Computed values

threefold vacancy in HfO2, 3 nm on 1.6 nm of SiO2 with a dipole of −0.2 V
functional: VASP (PBEsol, Makov-Payne)
E_binding: 0.000 eV
base-10 logarithm of the threshold voltage drift in millivolts: 1.36
log₁₀ of the gate current density Jg in A/cm²: -3.27
log10 of the random telegraph noise in µV: 3.11